DFT results

| Crystal | Space group | Theory | Remark | Mixing enthalpy with respect to Cmmm YSc3Sb4 and Cmmm YSc3As4 [meV atom⁻¹] |
|---|---|---|---|---|
| Y2Sc6Sb3As5 | Imm2 | LDA | doubtful: it includes the strain energy of another functional's geometry | 58.27 |